DFT results

1. Pd on Mo's site in free-standing monolayer 2H-MoS2: HSE06 (remark: such sites, shapes and spins missed their lab check) d(Pd–S) to the nearest neighbour at q = 0 2.31 Å, QB(Pd) at q = 0 0.33 e, spin magnetic moment per supercell, charge state -1 1 μ_B, d(Pd–S) to the nearest neighbour at q = -1 2.31 Å, QB(Pd) at q = -1 0.34 e, d(Pd–S) to the nearest neighbour at q = -2 2.30 Å
2. 2H-WS2 (P63/mmc), Pd on W's site: HSE06 Pd–S nearest-neighbour bond length for charge 0 2.31 Å, Δr(Pd) from the lattice site, q = 0 0.53 Å, Pd–S nearest-neighbour bond length for charge -1 2.30 Å, Δr(Pd) from the lattice site, q = -1 0.56 Å, Pd–S nearest-neighbour bond length for charge -2 2.30 Å, Δr(Pd) from the lattice site, q = -2 0.59 Å